crystal & system & method & remark & bond dissociation energy at 0 K [eV] \\
\hline
the gas-phase dissociation COCl2 → ClCO + Cl & - & PBE0-D3(BJ)//ωB97X-D3(BJ) & not checked against measurements & 3.31 \\
splitting of a free TiCl$_3$(OAc) molecule into neutral TiCl$_2$(OAc) and Cl fragments & - & ωB97M-V//ωB97X-D3(BJ) & not checked against measurements & 3.03 \\
splitting of a free N$_2$H$_2$ molecule into neutral N$_2$H and H fragments & parent molecule: diazene & r²SCAN-D4//ωB97X-D3(BJ) & not checked against measurements & 2.43 \\
gas-phase dissociation Hthd → thd + H & parent molecule: 2,2,6,6-tetramethyl-3,5-heptanedione (enol), thd: the neutral radical of the 2,2,6,6-tetramethyl-3,5-heptanedionato ligand & r²SCAN-D4//ωB97X-D3(BJ) & not checked against measurements & 4.06 \\